Compound & Space group & System & Functional & Lowest ω_opt(Γ) (< 0 if imaginary) [cm⁻¹] & Mean electronic dielectric constant ε∞ & Isotropically averaged refractive index n(λ → ∞) \\
\hline
As1 Ca2 Mg1 Sb1 & #36 & under 4 GPa pressure & r2SCAN & 64.54 & 8.627 & 2.937 \\